| formula | system | method | remark | result |
|---|---|---|---|---|
| Sc in place of Al paired with Sc in place of Al at the 180° domain wall on (21-30) in wurtzite AlN | an IDB* with a kink every 2½ cells, whose step moves those kinks, charge 0, defect at (0.333, 0.667, 0) and (-0.667, 0.667, 0) of the non-polar parent's cell, one defect per 82 Å² of wall | LDA on r2SCAN+rVV10 geometries | not checked against measurements | overall migration barrier of the domain wall past the defect in the easier direction 1.095 eV; overall DW propagation barrier across the defect site (harder direction) 1.146 eV; DW migration barrier, defect-free, same wall area 0.976 eV |
| Al_Hf at the 180° domain wall on (010) in polar orthorhombic HfO2 (space group Pca2_1) | defect of charge -1 at (0, 0, 0) in paraelectric parent coordinates, one per 53 Å² of wall, tetragonal pattern unreversed, polar layers unshifted, oxygen staying within its cation tetrahedron as the wall advances | PBEsol on r2SCAN+rVV10 geometries | not checked against measurements; the wall slides freely from some places; uncorrected for its images' field, which can attract the wall | overall migration barrier of the domain wall past the defect in the easier direction 0.524 eV; overall DW propagation barrier across the defect site (harder direction) 0.525 eV |
| Y in place of Hf paired with a vacancy of O at the 180° domain wall on (100) in polar orthorhombic (Pca21) HfO2 | with the tetragonal pattern kept and the polar layers in register, charge +1, defect at (0.5, 0, 0.5) and (0.25, -0.25, 0.75) of the non-polar parent's cell, 3-fold O site, one defect per 51 Å² of wall, wall moving with oxygen staying in its cation tetrahedron | r2SCAN+rVV10 | not checked against measurements; the wall slides freely from some places; the fixed cell favours places midway through a step; depends on the cell's width; a well on the path isn't counted; uncorrected for its images' field, which can attract the wall | overall migration barrier of the domain wall past the defect in the easier direction 0.924 eV; overall DW propagation barrier across the defect site (harder direction) 1.078 eV |
| La in place of Hf paired with a vacancy of O at the 180° domain wall on (110) in polar orthorhombic (Pca21) HfO2 | with the tetragonal pattern reversed and the polar layers in register, charge +1, defect at (0, 0, 0) and (0.25, -0.25, 0.25) of the non-polar parent's cell, 3-fold O site, one defect per 73 Å² of wall, wall moving with oxygen crossing the cation plane | r2SCAN+rVV10 | not checked against measurements; the wall slides freely from some places; depends on the cell's width; uncorrected for its images' field, which can attract the wall | overall migration barrier of the domain wall past the defect in the easier direction 1.385 eV; overall DW propagation barrier across the defect site (harder direction) 1.386 eV |
| B in place of Al paired with Sc in place of Al at the 180° domain wall on (21-30) in wurtzite AlN | an IDB* with a kink every 2½ cells, whose step moves those kinks, charge 0, defect at (0.333, 0.667, 0) and (-0.333, 0.333, -0.5) of the non-polar parent's cell, one defect per 82 Å² of wall | r2SCAN on r2SCAN+rVV10 geometries | not checked against measurements | overall migration barrier of the domain wall past the defect in the easier direction 1.188 eV; overall DW propagation barrier across the defect site (harder direction) 1.339 eV; DW migration barrier, defect-free, same wall area 1.027 eV |
| B in place of Ga paired with Sc in place of Ga at the 180° domain wall on (10-10) in wurtzite GaN | the zigzag inversion boundary IDB*, charge 0, defect at (0.333, 0.667, 0) and (-0.667, -0.333, 0) of the non-polar parent's cell, one defect per 99 Å² of wall, wall moving held flat | LDA on r2SCAN+rVV10 geometries | not checked against measurements | overall migration barrier of the domain wall past the defect in the easier direction 3.706 eV; overall DW propagation barrier across the defect site (harder direction) 3.706 eV; DW migration barrier, defect-free, same wall area 3.459 eV |
| proton bound to O at the head-to-tail 90° domain wall on (101) in tetragonal PbTiO3 | net defect charge +1, site x = 0.5, y = 0, z = 0.5 in the nonpolar parent's cell, 89 Å² of domain boundary per defect | r2SCAN on r2SCAN+rVV10 geometries | not checked against measurements; the periodic cell distorts the wall's potential step; uncorrected for its images' field, which can attract the wall; a lower bound | overall migration barrier of the domain wall past the defect in the easier direction 0.160 eV; overall DW propagation barrier across the defect site (harder direction) 0.179 eV |
| Ti in place of Hf at the 180° domain wall on (100) in polar orthorhombic (Pca21) Hf0.5Zr0.5O2 | with the tetragonal pattern reversed and the polar layers in register, cations ordered in planes that alternate along c, charge 0, defect at (0, 0, 0) of the non-polar parent's cell, one defect per 51 Å² of wall, wall moving with oxygen crossing the cation plane | LDA on r2SCAN+rVV10 geometries | not checked against measurements; the wall slides freely from some places | overall migration barrier of the domain wall past the defect in the easier direction 0.252 eV; overall DW propagation barrier across the defect site (harder direction) 0.254 eV |